DFT results

| Compound | System | Method | Remark | Computed mean energy of the I p level in the gap (above the valence band edge) [eV] | Computed bottom of the I p level in the gap (above the valence band edge) [eV] | Computed top of the I p level in the gap (above the valence band edge) [eV] | Filling fraction of the gap level with I p character [%] | Share on I of the I p level in the gap [%] |
|---|---|---|---|---|---|---|---|---|
| monoclinic β-Ga<sub>2</sub>O<sub>3</sub> (C2/m) with 2.78% of the O atoms replaced by I (1.6×10²¹ cm⁻³) | periodic array of neutral dopants, site beside 3 Ga (1 of them tetrahedral), at the undoped r2SCAN lattice, no spin-orbit coupling | r2SCAN meta-GGA | not checked against measurements; forms that distort the whole host were lower; the valence band edge is ill-defined | 0.51 | 0.13 | 0.81 | 100 | 37 |